1. stannite Cu2ZnGeS4: PET-OMAD-S (machine-learned potential) bulk modulus K 82 GPa